DFT results

- HfTe in P4/nmm: r2SCAN+D4 bulk modulus B$_{0}$ 49 GPa